SnPbZrTiO6 (R3m) | r²SCAN+rVV10 | Debye temperature from elastic wave velocities 368.5 K
FeCoPdNi (Pm) | EAM (force field) (remark: doubtful: it relaxed to a cell whose proportions differ from the given one's by over 8%) | Debye temperature from elastic wave velocities 313.1 K